Mg2FeO2(BO3) ludwigite: calculated and measured properties

Density. Calculations give 3.79 g/cm³ with HSE06 and 3.78 g/cm³ with r²SCAN+U. In the lab it is 3.6 g/cm³ (ludwigite) and 3.8 g/cm³ (ludwigite, specific gravity).